ScZr2Fe (space group P4mm), Hf substituting for Zr (13-fold site), 1 in 16 | DFT-HSE06 | density of states within about 0.4 eV of the Fermi level 0.540 states/eV per atom
(100)-oriented CaCoMnGe2 surface (space group I-4m2, tetragonal), 7.9 Å film | DFT-PBEsol | density of states within about 0.2 eV of the Fermi level 0.611 states/eV per atom | spin polarisation near the Fermi level 1.58 % | largest spin moment on one atom 3.059 μB
Ca6InO8 (space group Fm-3m), neutral Kr interstitial, 30-atom cell, from the pure elements | BEEF-vdW (remark: doubtful: it includes the strain energy of another functional's geometry) | defect formation energy 2.4 eV
(0001)-oriented IrCo2Al4 surface (space group R-3m, rhombohedral), 6.5 Å film | DFT-HSE06 (remark: doubtful: it includes the strain energy of another functional's geometry) | surface energy 2.0 J/m2